r2SCAN+rVV10 gives Cr-substituted polar orthorhombic HfO<sub>2</sub> with Cr on 6.25% of cation sites and 1.56% of the O sites vacant to compensate it (fully relaxed, single Hf<sub>30</sub>Cr<sub>2</sub>O<sub>63</sub> SQS) a Z*(Cr), mean of 3.40 e, a Z*(Hf), mean of 5.19 e and a Z*(O), mean of -2.58 e.
r2SCAN+rVV10 predicts that monoclinic Hf<sub>0.5</sub>Zr<sub>0.5</sub>O<sub>2</sub>, space group P21/c, doped with chromium (12.5% of cation sites) and containing 3.12% compensating oxygen vacancies (fully relaxed, single Hf<sub>14</sub>Zr<sub>14</sub>Cr<sub>4</sub>O<sub>62</sub> SQS) has a Z*(Cr), mean of 3.31 e, a Z*(Hf), mean of 5.17 e, a Z*(Zr), mean of 5.23 e and a Z*(O), mean of -2.56 e.